First-principles data

We ran DD-PBE0 on HSE06 geometries on the Cd–Mn complex (Cd_Ga–Mn_Ga) in alpha-gallium mononitride (charge 0, spin 3/2, about Cs symmetry, nucleus: Ga with 4 N at 1.89 to 2.01 Å, 3.24 Å from the atom with the most spin, mean of 2 alike) (remark: the isotropic part lacks core polarization) and found that its isotropic ⁶⁹Ga hyperfine coupling a is 24.8 MHz and its axial ⁶⁹Ga hyperfine coupling b (A∥ = a + 2b) is 1.54 MHz.
When a Te substitutional on O in β-gallium sesquioxide (charge +1, spin 1/2, on the O site with 3 Ga at a mean 1.91 Å, about Cs symmetry, nucleus: Ga with 4 O at 1.82 to 1.89 Å, 3.12 Å from the atom with the most spin, mean of 2 alike) is calculated with DFT-HSE06 (remark: this charge is never the stable one; the isotropic part lacks core polarization), the isotropic ⁶⁹Ga hyperfine coupling a is -28.3 MHz and the axial ⁶⁹Ga hyperfine coupling b (A∥ = a + 2b) is 0.96 MHz.
We ran DFT-HSE06 on the Si–Si complex (Si_As–Si_As) in ZB gallium monoarsenide (charge -1, spin 1/2, about C2v symmetry, nucleus: Ga with 2 Si at 2.43 to 2.44 Å and 2 As at 2.46 Å, 2.43 Å from the atom with the most spin) (remark: probably depends on the cell's size; the isotropic part lacks core polarization) and found that its isotropic ⁶⁹Ga hyperfine coupling a is -123 MHz and its axial ⁶⁹Ga hyperfine coupling b (A∥ = a + 2b) is 37.0 MHz.